DFT results

Within r²SCAN, trigonal Y₂CN₂O₂ (space group P3̄m1, No. 164) (-3% biaxial strain in the (0001) plane) is found to have an a-axis length of 3.595 angstrom, a unit-cell parameter c of 8.372 angstrom, a mass per unit volume of 4.426 g/cm^3, an average nearest-neighbor distance ⟨dNN⟩ of 1.769 angstrom, a shortest bond length from C to its first coordination sphere of 1.228 angstrom and a maximum first-shell C–neighbour separation r_max of 1.228 angstrom. orthorhombic ordered Al₁.₅Ga₀.₅CO (space group Fmm2, No. 42) was studied in r²SCAN, where its a-axis length equals 6.555 angstrom, its unit-cell parameter b equals 6.626 angstrom, its unit-cell parameter c equals 8.410 angstrom, its mass per unit volume equals 3.758 g/cm^3, its average nearest-neighbor distance ⟨dNN⟩ equals 1.914 angstrom and its shortest bond length from Ga to its first coordination sphere equals 1.905 angstrom.